Simulation summary

Compound	System	Functional	Remark	Result
an O vacancy near the interface of amorphous HfO2 on amorphous InGa3Zn2O8	2.5 Å into the amorphous InGa3Zn2O8 from interface 1, at a site bonded to 2 Ga + 1 In	HISS	one site in one model; a metastable level in HSE06; the glass itself may hold the carrier; not converged with the cell's size; the same calculation in HSE06 missed its lab check	thermodynamic transition level ε(+1/0) relative to the valence band maximum of amorphous InGa3Zn2O8 2.89 eV
an O vacancy near the interface of amorphous Al2O3 on amorphous InGa3Zn2O8	4.2 Å into the amorphous Al2O3 from interface 1, at a site bonded to 4 Al	TASK	one site in one model; one charge is only metastable; a lower structure may be missing; the same calculation in HSE06 missed its lab check	thermodynamic transition level ε(+2/+1) relative to the valence band maximum of amorphous InGa3Zn2O8 3.58 eV; thermodynamic transition level ε(+2/0) relative to the valence band maximum of amorphous InGa3Zn2O8 3.11 eV